Calculated properties

DFT-HSE06 run on Al1 Mo2 N4 W1 (P3m1, trigonal), V_N^{0} defect (next to 1 Mo and 3 W), 32-atom supercell, elemental reference states (remark: doubtful: it includes the strain energy of another functional's geometry) finished: formation energy = 0.55 eV
TPSS run on rh-In2O3 finished: onset of strong absorption (10 per μm) = 2.927 eV, reflectance at 589 nm = 16.61 %, refractive index at 589 nm = 2.352, extinction coefficient at 589 nm = 0.214, refractive index at 193 nm = 2.087, extinction coefficient at 193 nm = 0.958; vs measured: In2O3 (Ia-3): refractive index = 1.958
DFT-HSE06 run on scheelite LuNbO4, (001) slab, 5.4 Å thick film finished: calculated band gap = 5.93 eV
DFT-PBEsol run on Cu2 Ge1 Pd6 (P-62m, hexagonal), (10-10) slab, 6.3 Å thick film finished: work function = 5.00 eV